Simulation summary

Calculations on tetragonal In₂AlPAs₂ (space group I4̄m2) with SCAN yield a theoretical band gap of 0.97 eV.

Calculations on YTe (space group P-6m2) (on the lattice of ZrTe) with GGA-PBEsol yield a theoretical band gap of 0.00 eV. In the lab, unstrained YTe (Fm-3m) shows a band gap of 0 eV (a metal, no gap).